First-principles data

* rhombohedral KF<sub>3</sub> [R-3m]: r²SCAN change of the mean refractive index with pressure 17.63 10⁻³ per GPa, largest stress-optic coefficient 25.23 per TPa, largest acousto-optic figure of merit for longitudinal sound 22.66 10⁻¹⁵ s³/kg, largest Brillouin figure n⁷p²/ρv 548.9 10⁻⁹ m² s/kg
* tetragonal AuCsH<sub>2</sub> [I4/mcm]: r²SCAN+rVV10 change of the mean refractive index with pressure 67.35 10⁻³ per GPa, largest stress-optic coefficient 92.5 per TPa, largest acousto-optic figure of merit for longitudinal sound 298.58 10⁻¹⁵ s³/kg, largest Brillouin figure n⁷p²/ρv 1108.4 10⁻⁹ m² s/kg
* orthorhombic zirconium oxysulfide [Pnma]: r²SCAN+rVV10 change of the mean refractive index with pressure 3.82 10⁻³ per GPa, largest stress-optic coefficient 14.46 per TPa, largest acousto-optic figure of merit for longitudinal sound 5.44 10⁻¹⁵ s³/kg, largest Brillouin figure n⁷p²/ρv 323 10⁻⁹ m² s/kg
* SrHBr [P4/nmm]: r²SCAN+rVV10 change of the mean refractive index with pressure 13.31 10⁻³ per GPa, largest stress-optic coefficient 3.05 per TPa, largest acousto-optic figure of merit for longitudinal sound 9.90 10⁻¹⁵ s³/kg, largest Brillouin figure n⁷p²/ρv 156.3 10⁻⁹ m² s/kg
* orthorhombic potassium dichloroiodate [Pbca]: r²SCAN+rVV10 change of the mean refractive index with pressure 61.52 10⁻³ per GPa, largest stress-optic coefficient 152.6 per TPa, largest acousto-optic figure of merit for longitudinal sound 135.45 10⁻¹⁵ s³/kg, largest Brillouin figure n⁷p²/ρv 1567.4 10⁻⁹ m² s/kg
* tetragonal InRbTe<sub>2</sub> [I4/mcm]: r²SCAN+rVV10 change of the mean refractive index with pressure 62.95 10⁻³ per GPa, largest stress-optic coefficient 56.43 per TPa, largest acousto-optic figure of merit for longitudinal sound 134.3 10⁻¹⁵ s³/kg, largest Brillouin figure n⁷p²/ρv 1717 10⁻⁹ m² s/kg
* monoclinic RaAsS<sub>3</sub> [P2<sub>1</sub>/c]: r²SCAN+rVV10 change of the mean refractive index with pressure 60.52 10⁻³ per GPa, largest stress-optic coefficient 34.29 per TPa, largest acousto-optic figure of merit for longitudinal sound 203.8 10⁻¹⁵ s³/kg, largest Brillouin figure n⁷p²/ρv 2389.5 10⁻⁹ m² s/kg
* monoclinic TlNaO [Cm]: r²SCAN+rVV10 change of the mean refractive index with pressure 58.70 10⁻³ per GPa, largest acousto-optic figure of merit for longitudinal sound 154.64 10⁻¹⁵ s³/kg, largest Brillouin figure n⁷p²/ρv 1107.1 10⁻⁹ m² s/kg
* monoclinic MgTl<sub>2</sub>SiSe<sub>4</sub> [Cm]: r²SCAN+rVV10 change of the mean refractive index with pressure 92.51 10⁻³ per GPa, largest stress-optic coefficient 87.44 per TPa, largest acousto-optic figure of merit for longitudinal sound 335.21 10⁻¹⁵ s³/kg, largest Brillouin figure n⁷p²/ρv 3731 10⁻⁹ m² s/kg
* rock-salt CaTe [Fm-3m]: r²SCAN+rVV10 change of the mean refractive index with pressure 15.32 10⁻³ per GPa, largest stress-optic coefficient 9.59 per TPa, largest acousto-optic figure of merit for longitudinal sound 10.5 10⁻¹⁵ s³/kg, largest Brillouin figure n⁷p²/ρv 446.3 10⁻⁹ m² s/kg
* monoclinic ScAuCl<sub>4</sub> [C2/c]: r²SCAN+rVV10 change of the mean refractive index with pressure 71.78 10⁻³ per GPa, largest stress-optic coefficient 50.5 per TPa, largest acousto-optic figure of merit for longitudinal sound 181.26 10⁻¹⁵ s³/kg, largest Brillouin figure n⁷p²/ρv 1211.9 10⁻⁹ m² s/kg
* spinel Al<sub>2</sub>HgS<sub>4</sub>: r²SCAN change of the mean refractive index with pressure -4.74 10⁻³ per GPa, largest stress-optic coefficient 32.51 per TPa, largest acousto-optic figure of merit for longitudinal sound 9.85 10⁻¹⁵ s³/kg, largest Brillouin figure n⁷p²/ρv 15.7 10⁻⁹ m² s/kg
* tetragonal GaLiGeS<sub>4</sub> [I-4]: r²SCAN+rVV10 change of the mean refractive index with pressure 20.56 10⁻³ per GPa, largest stress-optic coefficient 50.06 per TPa, largest acousto-optic figure of merit for longitudinal sound 15.68 10⁻¹⁵ s³/kg, largest Brillouin figure n⁷p²/ρv 597 10⁻⁹ m² s/kg
* monoclinic KI<sub>5</sub>O<sub>13</sub> [C2]: r²SCAN+rVV10 change of the mean refractive index with pressure 40.50 10⁻³ per GPa, largest stress-optic coefficient 26.73 per TPa, largest acousto-optic figure of merit for longitudinal sound 67.7 10⁻¹⁵ s³/kg, largest Brillouin figure n⁷p²/ρv 788.1 10⁻⁹ m² s/kg
* stibiotantalite (TaSbO<sub>4</sub>): r²SCAN+rVV10 change of the mean refractive index with pressure 9.25 10⁻³ per GPa, largest stress-optic coefficient 10.33 per TPa, largest acousto-optic figure of merit for longitudinal sound 16.1 10⁻¹⁵ s³/kg, largest Brillouin figure n⁷p²/ρv 684.5 10⁻⁹ m² s/kg
* monoclinic Rb<sub>2</sub>GeTe<sub>2</sub>S [C2/m]: r²SCAN+rVV10 change of the mean refractive index with pressure 93.92 10⁻³ per GPa, largest acousto-optic figure of merit for longitudinal sound 472.91 10⁻¹⁵ s³/kg, largest Brillouin figure n⁷p²/ρv 1476.4 10⁻⁹ m² s/kg